Computed values

HSE06 hybrid DFT run on sphalerite zinc telluride, (Al_Zn–P_Te) defect complex, lowest formation energy configuration for each q (remark: not checked against measurements) finished: V_rel (q = 0) = -19.2 Å³, biaxial strain coefficient of the formation energy, (001) plane, tensile strain positive, charge state q = 0 = 53 meV/%, strain sensitivity of the defect formation energy under [110] uniaxial tensile stress, signed minimum over orientations (q = 0) = 24 meV/%, dE_f/dε for uniaxial stress ∥ [110] (ε > 0 in tension, q = 0, max. over orientations) = 28 meV/%